DFT results

Compound & Theory & Work of separation [J/m²] & Shortest distance across [Å] & Contact potential [eV] \\
\hline
Pm-3m NdZn(110) covered by Fm-3m CoSi2(110) & r²SCAN+rVV10 & 3.52 & 2.55 & 1.66 \\